Calculated properties

Formula	Space group	System	Functional	Remark	Result
Si-O bond of Si(OH)3-OC2H5 (model cluster of deposited SiO2) cleaved in water by H3PO4	-	microsolvated by 3 extra waters, 1 mol/L etchant, associative route	ωB97M-V/SMD//B3LYP-D4	this method missed its lab check	electronic energy ΔE of the prereaction complex referenced to the free reactants -57.6 kJ mol⁻¹; electronic energy of the first transition structure (Si–O formation accompanied by H transfer) measured from the reactants at infinite separation -4.2 kJ mol⁻¹; ΔEel(separated reactants → intermediate adduct) -32.0 kJ mol⁻¹; ΔE_elec of the Si–O bond-breaking transition state TS2 vs. separated reactants -18.3 kJ mol⁻¹; product complex (PC) electronic energy relative to infinitely separated reactants -62.6 kJ mol⁻¹
Ti at the metal/ceramic-type coincidence boundary joining Ir(111) to the Si-terminated (111) face of 3C-SiC	-	A = 0.77 nm² per solute, coincidence lattice of 4:3 surface meshes, azimuthal rotation 30°, SiC strained by 1.9% and 1.9%	PBEsol	the same calculation in r2SCAN missed its lab check; an idealized interface, with no sites tried inside the SiC; the conductor would break within itself first; includes a transfer of charge that parted faces wouldn't have	ΔW_sep per solute atom (Rice-Wang), solute on the SiC fracture surface, negative for embrittlement 2.63 eV
zinc-blende GaP	F-43m, cubic	substitutional titanium on the gallium site (Ti_Ga), charge state +1	r2SCAN	such values missed their lab check, which had only other elements; one k-point can split like atoms by about 0.3 eV	P 2p binding-energy shift from the defect-free crystal in the initial-state approximation (average of 4 atoms 2.4 Å from the defect center) 0.19 eV; Ga 2p binding-energy shift from the defect-free crystal in the initial-state approximation (average of 12 atoms 3.9 Å from the defect center) 0.36 eV
amorphous multicomponent oxide with In, Ga and Zn cations in a mole ratio of 2:3:1	-	O atom (bonded to 1 In and 2 Ga; 3.18 Å from the defect) at an O vacancy holding one H (charge -1; as H on metal; the missing O was bonded to 2 In, 1 Ga and 1 Zn; nearest metals In at 2.1 Å, Zn at 2.1 Å, Ga at 2.3 Å, In at 2.9 Å and Ga at 3.4 Å)	r2SCAN	such values missed their lab check; a learned potential made the glass; it may ionize in a larger cell; metals trap two of the electrons, and in HSE06 such forms are almost never as stable as charge +1	¹⁷O quadrupolar coupling constant C_Q 5.86 MHz; asymmetry parameter of the nuclear quadrupole interaction 0.40
amorphous In-Ga oxide (In:Ga = 2:1)	-	O atom (bonded to 2 In and 2 Ga; 3.91 Å from the defect) at interstitial H (charge +1; as a hydroxyl; nearest metals Ga at 2.4 Å, Ga at 2.4 Å, Ga at 2.4 Å, In at 2.8 Å and In at 2.9 Å)	r2SCAN	such values missed their lab check; a learned potential made the glass	¹⁷O quadrupolar coupling constant C_Q 3.26 MHz; asymmetry parameter of the nuclear quadrupole interaction 0.88
hydroxylated α-Al2O3(0001), with 15.3 bridging OH per nm²	-	reaction O-AlMe(OiPr)* + O → O-AlMe(OCMe2)* + OH (hydrogen abstraction by a radical; following O-H* + AlMe2(OiPr) → O-AlMe(OiPr)* + CH4; the grafted Al is bonded to one O and one OH of the surface), 1.37 nm² cell	r2SCAN+rVV10	-	highest occupied level of the slab relative to the vacuum level before the reaction -5.76 eV; slab LUMO energy relative to vacuum before the reaction step -0.89 eV
Al(N(CH3)2)2(hfac) adsorbed on Al/Cu-terminated η2-CuAl(001) (axes b < c < a)	-	hfac: hexafluoroacetylacetonate	r2SCAN+rVV10//rev-vdW-DF2	the same calculation in rev-vdW-DF2 missed its lab check	binding energy to the surface (negative if bound) -4.14 eV; ΔEf relative to Al(s), CH4(g), NH3(g), H2O(g), HF(g) and H2(g) 8.29 eV
4H-SiC	-	scandium–chlorine defect pair (Sc_Si–Cl_C), 4H polytype, charge -1, spin 1/2, on the hexagonal site of C and the quasi-cubic site of Si, about C1 symmetry, nucleus: Si with 4 C at 1.88 to 1.89 Å and 1 Si at 2.63 Å, 2.63 Å from the atom with the most spin	HSE06	-	spin density integrated over the atom's Voronoi cell 0.059 electrons; s-projected spin magnetization within the atom's PAW sphere 0.005 electrons; p-orbital spin population in the atom's PAW sphere 0.004 electrons; Nd↑ − Nd↓ in the atom's PAW sphere 0.014 electrons
one H atom on free-standing monolayer 1H-MoS2 with two S vacancies, one in each face and as close as they can be	-	-	r2SCAN+rVV10	r2SCAN+rVV10 missed the one such barrier measured; only between two bound sites, not for getting free; leaving the opening costs more	energy barrier for passing through the sheet from the landing site 0.35 eV
Ni_Ir at the Σ5 (310)[001] STGB of CsCl-type IrAl	-	one solute per 0.85 nm² of boundary area	RPBE	not checked against measurements	ΔW_sep per solute atom (Rice-Wang), solute at the most stable site of either fracture surface, negative for embrittlement -0.04 eV
H at an interstitial site in amorphous In-Ge oxide (In:Ge = 5:1 at. ratio)	-	-	HSE06	a learned potential made the glass; not checked against measurements; the RPA puts such levels lower in energy; some of its traps are shallow in r2SCAN, and may ionise in a larger cell	standard deviation of the (+1/-1) charge transition level over sites 0.18 eV; standard deviation over sites of the transition level ε(+1/-1), including any exothermic hop at each charge 0.18 eV
ZrHfO4	Pc, monoclinic	substitutional sulfur on the oxygen site (S_O), polar orthorhombic phase, Hf and Zr in alternate (001) planes, charge +1, spin 1/2, on the O site with 2 Hf and 1 Zr at a mean 2.11 Å, about C1 symmetry, nucleus: S with 2 Hf at 2.37 to 2.47 Å, 1 Zr at 2.50 Å and 2 O at 2.60 to 2.65 Å, part of the defect and with the most spin	DD-PBE0 on HSE06 geometries	this charge is never the stable one; the isotropic part lacks core polarization	isotropic ³³S hyperfine constant 23.1 MHz; dipolar part T of the ³³S hyperfine tensor (A∥ = A_iso + 2T) 68.5 MHz
O at an interstitial site in amorphous In-Zn oxide (In:Zn = 2:1 at. ratio)	-	site where it relaxes to a peroxide ion in the 0 charge state, one O coordinated to In at 2.11 and 2.23 Å, the other to Zn at 1.97 Å and In at 2.20 Å, Fermi level at the CBM, relative to ½O2	HISS	a learned potential made the glass; not checked against measurements, and a related check on crystals missed; one site in one model; includes a lasting rearrangement of the glass	charged-state formation energy (q = -2) -1.72 eV
SnF4(001)	-	ligand transfer F* + AlCl2(CH3) → Cl* + AlFCl(CH3), which hands Cl to a top Sn atom (originally bonded to 6 F), 1.65 nm² cell	transition-state theory on r2SCAN+rVV10	this method missed its lab check on barriers; a higher saddle may lie on the way; the products lie above the transition state	base-10 logarithm of the forward rate constant in s⁻¹ at 150 °C, with the adsorbed state as the initial state 9.1; base-10 logarithm of the forward rate constant in s⁻¹ at 250 °C, with the adsorbed state as the initial state 9.7; base-10 logarithm of the forward rate constant in s⁻¹ at 350 °C, with the adsorbed state as the initial state 10.2
WC	P-6m2	B trapped at a vacancy of W	RPBE on rescaled r2SCAN geometries	not checked against measurements	log10 of the vacancy concentration per host atom required to trap 50% of the B at 100 °C -25.0; log10 of the vacancy concentration per host atom required to trap 50% of the B at 400 °C -14.5; log10 of the vacancy concentration per host atom required to trap 50% of the B at 800 °C -9.6
dissociation of adsorbed H2 into 2 adsorbed H on Si-terminated tetragonal WSi2(112) precovered with Cl at 8.0 atoms/nm²	-	cell cross-section 1.24 nm^2	harmonic transition-state theory on RPBE//rev-vdW-DF2	the surface itself rearranges; the layer has a lower arrangement that the search missed; may include a further rebuilding of the surface; the saddle is mainly another motion than the bond's breaking; the reactant is unbound in this method, so this means little	log10(kf/s⁻¹) at 200 °C 1.0; log10(kf/s⁻¹) at 300 °C 2.6; log10(kf/s⁻¹) at 400 °C 3.7
amorphous phase of GeSe	-	one H2O molecule, diffusion bottleneck in a single cell, its center 1.98 Å from the closest atom of the guest-free glass, closest contact d(H–Se) = 2.06 Å	PBE0-D3(BJ) on r2SCAN+rVV10 geometries	not checked against measurements; a learned potential made the glass; a lower path may be missing	overall permeation barrier along the optimal minimum-energy path (MEP) through the glass, referenced to the isolated gas species 0.69 eV; activation energy for diffusion, from the most stable site to the top of the easiest path through the glass 1.15 eV
amorphous In-Zn oxide (In:Zn = 1:1)	-	Zn atom (bonded to 4 O; 2.31 Å from the defect) at interstitial H (charge +1; as a hydroxyl; nearest metals Zn at 2.3 Å, Zn at 2.3 Å, Zn at 2.6 Å, Zn at 2.9 Å and In at 3.0 Å)	LAK on r2SCAN geometries	such values missed their lab check; a learned potential made the glass	zinc-67 quadrupolar coupling C_Q -20.6 MHz
clean anatase TiO2(101) surface	-	ordered monolayer of the carboxylic acid C12H22O2 (R-COOH → RCOO* + H*, R = undec-10-enyl, H* on a surface anion), molecular coverage 3.45 nm⁻², 2 per periodic cell	BEEF-vdW on rev-vdW-DF2 geometries	not checked against measurements	SAM formation energy per molecule vs the unfunctionalized surface and gas-phase precursor (negative if exothermic) -1.63 eV
SiMe2(NMe2)2 adsorbed on bare β-Si3N4(0001)	-	associative (non-dissociative) adsorption at 0.67 nm⁻²	r2SCAN+rVV10	the surface is metastable, as it has a lower form; at best metastable, as a reacted form is lower in r2SCAN+rVV10	adsorbate charge state from Bader charge analysis (net charge, electron gain negative) 0.00 e; vacuum level shift upon adsorption -1.43 eV
W	Pm-3n, cubic	phosphorus interstitial (P_i), P absorbed from P2 gas into its preferred site, coordinated to 5 W	r2SCAN+rVV10 on rescaled r2SCAN geometries	not checked against measurements	dissolution energy neglecting zero-point vibrations 2.89 eV; energy of solution corrected for zero-point vibrations using r2SCAN frequencies 2.95 eV
a-HfO2 (6.7 OH/nm²)	-	band of the bend of OH bonded to two Hf (the 2nd highest in wavenumber of 5 such; one mode per cell) at the reacting site before the step O-HfCl3* + H2O → O-HfCl2(OH)* + HCl (earlier: HfCl4 binds at O-H and loses Cl as HCl), supercell cross-section 1.2 nm²	r2SCAN+rVV10	such values missed their lab check in r2SCAN+rVV10; one small patch, and a learned potential made the glass	vibrational frequency in the harmonic approximation 926 1/cm; harmonic frequency ω of the deuterated analog (D for H) 668 1/cm
AlN	F-43m, cubic	As substituting for Al at an intrinsic stacking fault (ISF) on (111), net charge 0, measured from its energy on the bulk site	r2SCAN (VASP)	not checked against measurements; a lower structure may be missing	site energy ΔE in a hexagonal (h) stacking environment, 0.3 Å from the centre of the planar defect towards the cation-terminated face 0.124 eV; site energy at 2.2 Å from the fault center toward the anion face (hexagonal stacking) 0.051 eV; site energy at 2.8 Å from the fault center toward the cation face (cubic stacking) 0.111 eV; relative defect energy ΔE at a cubic (k) site 4.7 Å from the fault mid-plane towards the anion-polar face -0.159 eV; relative defect energy ΔE at a cubic (k) site 12.3 Å from the fault mid-plane towards the anion-polar face -0.001 eV
one Sc interstitial in hydrogenated amorphous silicon carbide, a-SiC:H, at 42% H	-	mean of per-cell minimum-energy sites	PBEsol on r2SCAN geometries	not checked against measurements; the glass is a bond-switching model; charge or spin leaves the guest in some cells; a charge between them is left out, as it didn't stay on the guest; inside a band	(3+/1+) level relative to the valence band maximum -0.31 eV